Calculated properties

formula; space group; functional; atomic volume [Å³ per atom]
Co8Al; I4/mmm; r2SCAN meta-GGA; 11.1
La12Fe2In3; I4/mmm; r2SCAN meta-GGA; 32.3
DyGdLi2F8; #82; r2SCAN meta-GGA; 12.1
Ru2NiSrO8; #12; r2SCAN+U; 14.6
Rh3In2Sb; Cmcm; r2SCAN meta-GGA; 19.1
PuKSiSe4; #2; r2SCAN+rVV10; 28.0
Au3Pd4Ta; #12; r2SCAN meta-GGA; 16.0
AuV6Si; #200; r2SCAN meta-GGA; 13.6
AlGeSe3; #162; r2SCAN+rVV10; 23.5
bismuth metasilicate; #15; r2SCAN meta-GGA; 14.7
Zn2Ni9La; #127; r2SCAN meta-GGA; 12.8
Sc2YNa3Se6; #12; r2SCAN meta-GGA; 23.9
Co2Cs2Cl7; #12; r2SCAN+U+rVV10; 30.5
RbCaCoH6; F-43m; r2SCAN meta-GGA; 11.8
LiSbS2; #148; r2SCAN meta-GGA; 22.2
Os2GdCP; #63; r2SCAN meta-GGA; 14.9